Simulation summary

r2SCAN gives Ni-site Au (next to 2 Co, 3 Ni and 6 Si) in Co<sub>3</sub>Ni<sub>3</sub>Si<sub>4</sub> (Pmm2) (on 1 of 12 sublattice sites) a unit-cell edge length a of 3.801 Å, a unit-cell parameter b of 4.793 Å, a cell length c of 6.561 Å, an average distance from the dopant site to its 11 nearest neighbors of 2.621 Å and a relative change in volume per atom of 1.711 %. r2SCAN gives Ti<sub>17</sub>AlS<sub>18</sub> (R3m) a unit-cell edge length a of 9.795 Å and a cell length c of 19.32 Å. r2SCAN gives Li substituting for Pd (next to 2 Mn, 2 Ni and 8 Pd) in MnPd6Ni (P4/mmm) (1 in 24) a unit-cell edge length a of 3.851 Å, a cell length c of 7.770 Å and an average distance from the dopant site to its 12 nearest neighbors of 2.708 Å. r2SCAN predicts that O-site S in corundum-type vanadium sesquioxide (on 1 of 24 sublattice sites) (remark: doubtful: the cells may be in different spin or electronic states, so their differences needn't come from the stated change) has a unit-cell edge length a of 5.002 Å, a cell length c of 14.14 Å, an average distance from the dopant site to its 4 nearest neighbors of 2.229 Å and a relative change in volume per atom of 1.871 %. HSE06 gives Sn-site In in Na<sub>2</sub>SnBr<sub>4</sub> (Cmmm) (on 1 of 4 sublattice sites) a unit-cell edge length a of 8.522 Å, a unit-cell parameter b of 12.21 Å, a cell length c of 4.299 Å, an average distance from the dopant site to its 6 nearest neighbors of 2.926 Å and a relative change in volume per atom of -0.517 %. r2SCAN gives V substituting for Sn in IrSn2 (Fm-3m) (1 in 16) a unit-cell edge length a of 6.329 Å, an average distance from the dopant site to its 4 nearest neighbors of 2.583 Å and a relative change in volume per atom of -1.536 %. Experimentally, EuCoGe3 (I4mm) has a = 4.345, c = 9.953 Å (BaNiSn3 type). PBEsol gives EuCoGe<sub>3</sub> (I4mm) a unit-cell edge length a of 4.242 Å and a cell length c of 9.773 Å. PBEsol predicts that Lu_Y in YMn2PN (Cmcm) (1-in-6 replacement) has a unit-cell edge length a of 3.558 Å, a unit-cell parameter b of 10.30 Å, a cell length c of 6.656 Å, an average distance from the dopant site to its 4 nearest neighbors of 2.445 Å and a relative change in volume per atom of -0.513 %.